Simulation summary

formula; system; method; remark; interaction energy at a separation of 2.4 Å [eV]
an isolated pair of neutral Ge and Cd atoms; lowest electronic state found, relative to the separate atoms; scalar-relativistic CCSD(T); not checked against measurements; -0.396